{"compound": "Ca2Yb(BO3)2", "space_group": "C2/m", "method": "r2SCAN", "nearest-neighbour B–O distance [Å]": 1.36, "nearest-neighbour Yb–O distance [Å]": 2.29, "nearest-neighbour Ca–O distance [Å]": 2.43}
{"compound": "AlGaBaH2", "space_group": "No. 156", "method": "r2SCAN", "nearest-neighbour Ga–H distance [Å]": 1.67, "nearest-neighbour Al–H distance [Å]": 1.69, "nearest-neighbour Ba–H distance [Å]": 2.71}
{"compound": "ZnPt2ScBa", "space_group": "No. 119", "method": "r2SCAN", "nearest-neighbour Pt–Zn distance [Å]": 2.68, "nearest-neighbour Sc–Pt distance [Å]": 2.68, "nearest-neighbour Ba–Pt distance [Å]": 3.35}
{"compound": "Zn3Fe5", "space_group": "No. 25", "method": "r2SCAN", "Fe–Fe nearest-neighbor distance [Å]": 2.50, "nearest-neighbour Fe–Zn distance [Å]": 2.56}
{"compound": "NaCrCO7P", "space_group": "No. 4", "method": "r2SCAN+U", "nearest-neighbour C–O distance [Å]": 1.22, "nearest-neighbour P–O distance [Å]": 1.53, "nearest-neighbour Cr–O distance [Å]": 1.82, "nearest-neighbour Na–O distance [Å]": 2.29}
{"compound": "Ag5PdSr6", "space_group": "No. 65", "method": "r2SCAN", "nearest-neighbour Sr–Pd distance [Å]": 3.28, "nearest-neighbour Sr–Ag distance [Å]": 3.31}
{"compound": "AlMgSrBa", "space_group": "No. 216", "method": "r2SCAN", "nearest-neighbour Ba–Al distance [Å]": 3.60, "nearest-neighbour Ba–Mg distance [Å]": 3.60, "nearest-neighbour Sr–Mg distance [Å]": 3.60}
{"compound": "BiCo6La12", "space_group": "No. 204", "method": "r2SCAN", "Co–Co nearest-neighbor distance [Å]": 2.27, "nearest-neighbour La–Co distance [Å]": 2.77, "nearest-neighbour La–Bi distance [Å]": 3.77}
{"compound": "Cu5Ge2Te7", "space_group": "No. 5", "method": "r2SCAN+rVV10", "nearest-neighbour Cu–Te distance [Å]": 2.53, "nearest-neighbour Ge–Te distance [Å]": 2.62}
{"compound": "FeEr3Ge3", "space_group": "No. 63", "method": "r2SCAN", "nearest-neighbour Fe–Ge distance [Å]": 2.51, "Ge–Ge nearest-neighbor distance [Å]": 2.66, "nearest-neighbour Er–Ge distance [Å]": 2.90}
{"compound": "InTi4C2Te", "space_group": "No. 187", "method": "r2SCAN", "nearest-neighbour Ti–C distance [Å]": 2.15, "nearest-neighbour Ti–Te distance [Å]": 2.80, "nearest-neighbour Ti–In distance [Å]": 3.04}
{"compound": "Ga3Rh2La", "space_group": "No. 191", "method": "r2SCAN", "nearest-neighbour Rh–Ga distance [Å]": 2.60, "nearest-neighbour La–Rh distance [Å]": 3.17}
{"compound": "LaIn2Sb2", "space_group": "Cmcm", "method": "r2SCAN+rVV10", "nearest-neighbour In–Sb distance [Å]": 3.10, "Sb–Sb nearest-neighbor distance [Å]": 3.10, "In–In nearest-neighbor distance [Å]": 3.13, "nearest-neighbour La–Sb distance [Å]": 3.28}
{"compound": "BiSn2Ca2", "space_group": "No. 127", "method": "r2SCAN+rVV10", "Sn–Sn nearest-neighbor distance [Å]": 2.84, "nearest-neighbour Sn–Bi distance [Å]": 3.20, "nearest-neighbour Ca–Sn distance [Å]": 3.24}
{"compound": "V2Rb3Br9", "space_group": "No. 194", "method": "r2SCAN+U+rVV10", "nearest-neighbour V–Br distance [Å]": 2.46, "nearest-neighbour Rb–Br distance [Å]": 3.63}
{"compound": "Sr4Hf3ZrO12", "space_group": "P-1", "method": "r2SCAN", "nearest-neighbour Hf–O distance [Å]": 2.08, "nearest-neighbour Zr–O distance [Å]": 2.10, "nearest-neighbour Sr–O distance [Å]": 2.52}